Simulation summary

[r2SCAN] Ba2CdB2O6 in C2/m, no. 12: bulk modulus B = 88 GPa
[r²SCAN+rVV10] CoIn2Se4 in I-42m: bulk modulus B = 38 GPa
[r2SCAN] BiAg3O4 in P-43n, no. 218: bulk modulus B = 115 GPa
[r2SCAN] Al4Ag2La3 in C2/m, no. 12: bulk modulus B = 62 GPa
[r2SCAN] FeY3 in Cmcm, no. 63: bulk modulus B = 46 GPa
[r2SCAN] silver titanyl phosphate in C2/c, no. 15: bulk modulus B = 122 GPa
[r2SCAN] Ta3CrS6 in P6322, no. 182: bulk modulus B = 92 GPa
[r2SCAN] monoclinic K3CoC6N6: bulk modulus B = 19 GPa